Crystal & System & Method & Remark & Result \\
\hline
V_N + 2H defect close to the Al$_2$O$_3$/GaN(0001) interface & distance from interface 1 4.1 Å, within GaN, (0001) Ga-face in contact with Al$_2$O$_3$ & HISS & one site in one model; a metastable level in HSE06; the same calculation in HSE06 missed its lab check & +3/+2 CTL relative to the GaN VBM 2.31 eV; +2/+1 CTL relative to the GaN VBM 0.26 eV; +1/0 CTL relative to the GaN VBM 3.81 eV; 0/-1 CTL relative to the GaN VBM 3.59 eV \\
vacant N site near the boundary between SiO$_2$ and GaN(1$\bar{1}$00) & in GaN, 4.4 Å from interface 1, bonded to 4 Ga atoms & TASK & one site in one model; the same calculation in HSE06 missed its lab check & +1/0 CTL relative to the GaN VBM 2.52 eV; 0/-1 CTL relative to the GaN VBM 2.63 eV \\
vacant N site near the boundary between Al$_2$SiO$_5$ and GaN(0001) & distance from interface 2 0.8 Å, within GaN, (000$\bar{1}$) N-face in contact with Al$_2$SiO$_5$ & HISS & one site in one model; includes a wider rearrangement of the stack; the same calculation in HSE06 missed its lab check & +3/+1 CTL relative to the GaN VBM 1.13 eV; +1/-1 CTL relative to the GaN VBM 4.00 eV \\
an N vacancy with added H and F near the interface of Si3N4 on the polar faces of GaN & 1.2 Å into the amorphous Si3N4 from interface 1, the Ga face, (0001), of GaN against Si3N4 & HISS & one site in one model; one charge is only metastable; the same calculation in HSE06 missed its lab check & +1/0 CTL relative to the GaN VBM 5.17 eV; +1/-1 CTL relative to the GaN VBM 4.14 eV \\
a Ga vacancy near the interface of pseudomorphic Al0.5Ga0.5N on GaN(0001) & 1.6 Å into the Al0.5Ga0.5N from interface 1, the Ga face, (0001), of GaN against Al0.5Ga0.5N, at a site bonded to 4 N & r²SCAN & one site in one model; one charge is only metastable; a broken-symmetry spin state; the same calculation in HSE06 missed its lab check & +1/0 CTL relative to the GaN VBM -0.04 eV \\